Formula	Symmetry	Method	Bulk modulus B_0 [GPa]
YMnF₇	#14	r2SCAN+U	62
Sc2PdCu2	I4/mmm	r2SCAN	116